compound; symmetry; case; method; remark; result
alpha-Al2O3; R-3c; Y on Al's site next to Zn on Al's site, charge +1, spin 1, about C1 symmetry, nucleus: Zn with 4 O at 1.87 to 2.05 Å, part of the defect, 2.51 Å from the atom with the most spin; DFT-HSE06; -; "quadrupole coupling eQVzz/h of ⁶⁷Zn 35.2 MHz; field-gradient asymmetry η 0.12; net spin on the atom (in its Voronoi cell) 0.017 electrons; net s spin on the atom (in its PAW sphere) -0.006 electrons; net p spin on the atom (in its PAW sphere) -0.009 electrons; net d spin on the atom (in its PAW sphere) 0.031 electrons"
Ti substituted on the Co site in the B20 CoSi(001)/O-terminated low-quartz SiO2(0001) coincidence interface; -; substituting on the most open Co site, one solute atom per 1.54 nm², matched at 8:7 surface cells, rotated by 0°, SiO2 strained by 2.9% and 1.8%; DFT-r2SCAN; "not checked against measurements; an idealized interface, with no sites tried inside the SiO2; the partner has distorted; r2SCAN probably overstates its magnetism; the host has moments that may be an artifact; the interface was relaxed in a higher electronic state"; segregation energy from a substitutional site in bulk CoSi (negative if bound) -2.47 eV
Si-site N complexed with H in the vicinity of the Si(001)–Si2N2O interface; -; 3.9 Å into the Si from interface 1; HISS; "one site in one model; an unsure charge correction; not checked against measurements"; passivation reaction energy (negative if exothermic) exchanging atoms with H2 molecules (Fermi level at mid-gap of Si) -2.32 eV
indium(III) arsenide; #216; in shear on (110) along [001], other stresses relaxed; DFT-r2SCAN; -; "distance between the In-As neighbours that the load stretches most (at 17.5% shear strain) 2.747 Å; distance between the In-As neighbours that the load stretches most (at 21% shear strain) 2.771 Å; distance between the In-As neighbours that the load stretches most (at 24.5% shear strain) 2.794 Å; distance between the In-As neighbours that the load stretches most (at 26.2% shear strain) 2.803 Å; distance between the In-As neighbours that the load stretches most (at 27.1% shear strain) 2.807 Å; distance between the In-As neighbours that the load stretches most (at 28% shear strain) 2.801 Å"
the gas-phase abstraction Al(CH3CH(CH3)O)(CH3)2 + O → Al(CH3C(CH3)O)(CH3)2 + OH; -; -; transition-state theory with Eckart tunneling on PW6B95-D3(BJ)//ωB97X-D3(BJ); "in ωB97M-V at 300 °C it's limited by collisions, so only an upper bound; overstated, as the saddle lies below the reactants; the pair may be trapped as a complex"; "log10 of the rate constant in cm³ molecule⁻¹ s⁻¹ (100 °C, high-pressure limit) -9.2; log10 of the rate constant in cm³ molecule⁻¹ s⁻¹ (200 °C, high-pressure limit) -9.2; log10 of the rate constant in cm³ molecule⁻¹ s⁻¹ (300 °C, high-pressure limit) -9.1; log10 of the rate constant in cm³ molecule⁻¹ s⁻¹ (400 °C, high-pressure limit) -9.1"
m-ZrO2 (-111) slab in vacuum (P21/c, 6 cation layers); -; bare, doped with 2 Y for Zr and 1 O vacancy per 44 Å² cell, dopants in the second cation layer; LDA on r²SCAN+rVV10 geometries; "not checked against measurements; includes a move of the O vacancy to the surface"; "solution energy (taking up bixbyite Y2O3 and giving off monoclinic ZrO2) 0.037 eV per Y; change on doping in the vacuum-level step (face near the dopants minus far face) -0.37 eV"
HZO; #7; Si_Hf-V_O pair, on the O site with 2 Hf + 1 Zr neighbours at a mean 2.11 Å, net spin 0 μB at charge 0 and 1 μB at charge -1, in a metastable form at charge -1; HISS + one-dimensional multiphonon theory with HSE06 coupling; "it has rearranged away from the named sites; such values missed their lab check badly, and real capture can be far faster"; direct multiphonon capture cross-section at 300 K (electron capture at charge 0) 5.5e-15 cm²
alpha-quartz silicon dioxide; #154; Al_Si-As_Si pair, net spin 1 μB at charge -1 and 0 μB at charge -2; HISS; "one charge is never the lowest (negative U); the pair isn't bound at some charges; such values missed their lab check"; emission width at 0 K (hole capture at charge -2) 0.69 eV
ruthenium metal; #194; free-standing (11-20) nanofilm (thickness 0.68 nm), 5 atomic layers, with 5 F atoms/nm² adsorbed in an ordered layer on the top face, 300 K, current along [1-100]; PBEsol on rescaled r²SCAN geometries; "not checked against measurements; functionals differ widely on its moments"; "ballistic conductance per width (Fermi level shifted by -0.2 eV) 5.94 G₀/nm; ballistic conductance per width (Fermi level shifted by -0.1 eV) 6.05 G₀/nm; ballistic conductance per width (Fermi level shifted by +0.1 eV) 6.02 G₀/nm; ballistic conductance per width (Fermi level shifted by +0.2 eV) 6.42 G₀/nm"
wurtzite AlN; P63mc; Ca on Al's site next to Hf on Al's site, charge -1, spin 1/2, about C1 symmetry, nucleus: Al with 4 N at 1.87 to 1.90 Å, 5.33 Å from the atom with the most spin; DD-PBE0 on HSE06 geometries; the isotropic part lacks core polarization; "isotropic ²⁷Al hyperfine coupling a 30.6 MHz; axial ²⁷Al hyperfine coupling b (A∥ = a + 2b) 1.24 MHz"
reaction Hf(CH3O)(MeCp)2* → Hf(CH3O)(MeCp)* + (MeCp)* on Si-terminated HfSi(210) (axes b < c < a); -; -; harmonic transition-state theory on optB88-vdW//rev-vdW-DF2; "the same calculation in rev-vdW-DF2 missed its lab check on barriers; DFT didn't follow the whole path"; "log10 of the forward rate constant in s⁻¹ (200 °C) 6.6; log10 of the forward rate constant in s⁻¹ (300 °C) 7.7; log10 of the forward rate constant in s⁻¹ (400 °C) 8.6; log10 of the backward rate constant in s⁻¹ (300 °C, per site at unit coverages) 4.0"
cobalt; #225; Hf_Co defect; DFT-PBEsol; -; "local moment on the solute -0.3 μB; change in the total moment from the defect -5.1 μB"